Computed values

| Compound | Space group | Case | Functional | Remark | Result |
|---|---|---|---|---|---|
| Zr3VS8 | R-3m | - | LDA | - | net magnetic moment μ 0.08 μB per atom |
| TaSn3S8 | C2/m | sheet, 2 layers | r2SCAN+D3(BJ) | - | average distance from each atom to its closest neighbor 2.513 angstrom; geometric thickness (center to center of the outermost atoms) 8.976 angstrom; mean spacing of neighbouring layers 5.907 angstrom |
| MgCdTe$_{2}$(100) slab | #31 | thickness t = 11.4 Å | HISS | - | calculated bandgap energy 3.14 eV |
| SrCdH4F8 | F222 | - | HSE06+BSE | - | E$_{b}$^exc of the direct-exciton ground state 1.778 eV; lowest bright exciton energy 6.329 eV; absorption edge at α = 10 μm⁻¹ 6.384 eV; 589 nm reflectivity 3.807 %; index of refraction at 589 nm 1.485 |
| Fr5RbH2Cl4 | Cm | close pair | r2SCANh | - | calculated largest energy gap near the Fermi level 3.663 eV; calculated energy gap between occupied and unoccupied states 3.663 eV |
| MgSeO4 | I-4 | As substituting for O, 1 in 16 | HSE06 | - | unit-cell parameter a 5.455 angstrom; cell parameter along the c axis 8.020 angstrom; ⟨d$_{NN}$⟩ at the dopant site 2.411 angstrom; lattice volume change on a per-atom basis 3.174 % |
| Cu2HgSnSeTe3 | Cm | - | HSE06 | doubtful | calculated bandgap energy 0.34 eV |
| K$_{4}$CdP$_{2}$ | #166 | - | HSE06 | - | calculated bandgap energy 1.45 eV |
| ZnLaSn | I4/mmm | - | PBEsol | doubtful: it relaxed to a cell whose proportions differ from the given one's by over 8% | average volume per atom 25.3 Å3/atom |
| La$_{2}$ScFeO$_{6}$ | #2 | Va$_{La}^{×}$, supercell of 30 atoms | r2SCAN+rVV10 | not the ground state | total spin moment per cell 12 μ_B; largest on-site spin moment 3.263 μ_B |
| rock-salt scandium arsenide(001) slab | #225 | thickness t = 13.5 Å | PBEsol | - | electronic density of states near the Fermi level (within about 0.2 eV) 0.136 states/eV per atom |
| VGeSb | P4/nmm | (100) surface, 3.6 Å film | r2SCAN+SOC | - | net magnetic moment μ 0.67 μB per atom |
| Ti$_{3}$Pd$_{5}$ | #123 | Y$_{Pd}$ (next to 5 Pd and 5 Ti), 1 of 20 replaced | r²SCAN | - | unit-cell parameter a 3.301 angstrom; cell parameter along the c axis 11.60 angstrom; average distance from the impurity site to the 10 nearest atoms 2.935 angstrom; lattice volume change on a per-atom basis 2.922 % |
| HfMn4Ga | F-43m | Cd substituting for Ga, 1 in 4 | r²SCAN | doubtful: the cells may be in different spin or electronic states, so their differences needn't come from the stated change | electronic density of states near the Fermi level (within about 0.4 eV) 0.841 states/eV per atom; near-E$_{F}$ spin polarization -24.05 %; total spin moment per cell 23.01 μ_B; largest on-site spin moment 3.142 μ_B |
| TaRuSi | Pnma | - | HSE06 | - | electronic density of states near the Fermi level (within about 0.4 eV) 0.456 states/eV per atom |
| NbSnS$_{2}$Se$_{2}$ | #164 | Al$_{Sn}$, 1 of 4 replaced | r2SCAN+D3(BJ) | - | electronic density of states near the Fermi level (within about 0.4 eV) 0.322 states/eV per atom |
| Cu$_{2}$GeS$_{3}$ (copper germanium sulfide) | #44 | Mg$_{Cu}$, 1 of 10 replaced | PBEsol | - | electronic density of states near the Fermi level (within about 0.4 eV) 0.139 states/eV per atom |
| Cd$_{4}$ZnSe$_{2}$Te$_{3}$ | #44 | - | HSE06 | - | calculated largest energy gap near the Fermi level 1.383 eV; calculated energy gap between occupied and unoccupied states 1.383 eV |
| Cd8Mg2SeSTe8 | P1 | - | HSE06 | - | average nearest-neighbor distance around Se (CN = 4) 2.671 angstrom |
| MgZnSe2 | Pna21 | (110) surface, 10.7 Å film | HSE06 | - | calculated bandgap energy 2.89 eV |
| cubic BaNbO$_{3}$ | - | Cs$_{Ba}$, 1 of 8 replaced | r²SCAN | - | unit-cell parameter a 4.101 angstrom; average distance from the impurity site to the 12 nearest atoms 2.964 angstrom; lattice volume change on a per-atom basis 0.066 % |
| La$_{3}$Y$_{5}$S$_{8}$ | #166 | Va$_{La}^{×}$, supercell of 32 atoms | r²SCAN | - | mean radial shift ⟨Δr⟩ of the defect's first neighbours (negative if inward) -0.027 angstrom; maximum change in position of a host atom 0.037 angstrom |
| Re$_{2}$SeTe$_{3}$ | #2 | nanosheet, 1-layer-thick film | r2SCAN+D3(BJ) | - | CBM depth below vacuum 3.83 eV |
| Fr$_{2}$AgF$_{6}$ | #225 | Va$_{Ag}^{×}$, 36-atom simulation cell, with respect to the elemental phases | AM05 | doubtful: it includes the strain energy of another functional's geometry | ΔE$_{f}$ 6.69 eV |